Simulation summary

Formula & Space group & Case & Theory & Remark & Hf-177 isotropic HFCC [MHz] & Axial part (A∥ − A_iso)/2 of the ¹⁷⁷Hf hyperfine tensor [MHz] \\
\hline
o-hafnium(IV) oxide & Pca21 & pair made of a C dopant on an O site and a vacancy on the O sublattice, charge +3, spin 1/2, on the O site with 3 Hf at a mean 2.10 Å and the O site with 4 Hf at a mean 2.18 Å, about C1 symmetry, nucleus: Hf with 7 O at 2.03 to 2.26 Å, 4.72 Å from the atom with the most spin & DFT-HSE06 & the electron may be partly the host's own; the isotropic part lacks core polarization & 13.5 & 0.76 \\